Simulation summary

A Zn atom (bonded to 4 O; 3.99 Å from the defect) at interstitial H (charge -1; as a hydroxyl; nearest metals Zn at 2.6 Å, In at 2.7 Å, In at 2.7 Å, Ga at 3.0 Å and Ga at 3.3 Å) in low-density a-InGaZnO₄ (ρ = 5.24 g/cm³) was studied in LAK on r2SCAN geometries (remark: such values missed their lab check; a learned potential made the glass; metals trap two of the electrons, and in HSE06 such forms are almost never as stable as charge +1; includes a lasting rearrangement of the glass), where its C_Q (e²qQ/h) of ⁶⁷Zn equals -23.0 MHz.